Task: estimate the ωB97X-D3(BJ) result for the abstraction TS for SnCl<sub>4</sub>(g) + GeH<sub>3</sub>(g) → SnCl<sub>3</sub>(g) + GeH<sub>3</sub>Cl(g) (S = 1/2 pathway).
Answer: Sn-Cl distance (breaking bond) 2.39 Å, Sn-Cl Mayer bond order (breaking bond) 0.81, Ge-Cl distance (forming bond) 2.69 Å and Ge-Cl Mayer bond order (forming bond) 0.28

Q: What does ωB97X-D3(BJ) give for the saddle point for the gas-phase SnCl<sub>4</sub> + Ga(CH<sub>3</sub>)<sub>3</sub> → Sn(CH<sub>3</sub>)Cl<sub>3</sub> + Ga(CH<sub>3</sub>)<sub>2</sub>Cl ligand-exchange reaction (singlet-state reaction)?
A: The Sn-Cl distance (breaking bond) is 2.35 Å, the Sn-Cl Mayer bond order (breaking bond) is 0.82, the Ga-C distance (breaking bond) is 2.05 Å, the Ga-C Mayer bond order (breaking bond) is 0.73, the Sn-C distance (forming bond) is 2.70 Å and the Sn-C Mayer bond order (forming bond) is 0.37.

Q: What does ωB97X-D3(BJ) give for an intermediate in the gas-phase ligand metathesis SnCl<sub>2</sub> + AlI<sub>3</sub> → SnClI + AlClI<sub>2</sub> (spin singlet, original and newly formed bonds coexisting)?
A: The Sn-Cl distance (bond that the reaction breaks) is 2.64 Å, the Sn-Cl Mayer bond order (bond that the reaction breaks) is 0.49, the Al-I distance (bond that the reaction breaks) is 2.60 Å, the Al-I Mayer bond order (bond that the reaction breaks) is 0.73, the Sn-I distance (bond that the reaction forms) is 2.88 Å and the Sn-I Mayer bond order (bond that the reaction forms) is 0.66.